Simulation summary

Crystal & Space group & Theory & Formation energy [eV/atom] & measured \\
\hline
Rh₂Pd₃Bi₄ & #11 & r2SCAN+rVV10 & -0.23 & - \\
Cd₅Fe₁₈O₃₂ & #160 & r2SCAN+U & -1.58 & - \\
aragonite (CaCO₃) & - & r²SCAN & -2.43 & formation enthalpy = -1207.1 kJ/mol (aragonite, 298 K) \\
Ti₃Mn₂H₂ & #139 & GGA-PBEsol & -0.35 & - \\